Simulation summary

GGA-PBEsol gives a neutral Ga vacancy (9-fold site) in Mg2Ga5 (space group I4/mmm) (28-atom cell) a mean outward shift of the defect site's first shell of neighbours of -0.243 Å and a largest shift of a host atom of 0.729 Å.